| compound | case | theory | remark | mean initial-state ΔBE(O 1s) relative to the a-In₂O₃ interior average [eV] | minimum O 1s binding-energy shift in the initial-state approximation, referenced to the mean line inside the amorphous In₂O₃ layer [eV] | maximum initial-state O 1s XPS chemical shift, measured from the mean peak position inside the amorphous In₂O₃ [eV] |
|---|---|---|---|---|---|---|
| amorphous HfO2 on amorphous In2O3 | model's 42 O atoms bonded to four In in the amorphous In2O3 in a stack | PBEsol on HSE06 geometries | atoms' shifts narrowly missed their lab check; one small model of the interface | 0.05 | -0.56 | 0.55 |